compound & symmetry & case & theory & result \\
\hline
Pt2Ge & P31m & Zn substituting for Ge (site 1 of 2), 1 in 18 & r2SCAN meta-GGA & electronic DOS in a window of about ±0.4 eV centered on the Fermi energy 0.260 states/eV per atom \\
(1 0 0) Nb$_{2}$Ti surface & No. 139 & thickness t = 11.4 Å & GGA-PBEsol & WF 3.69 eV \\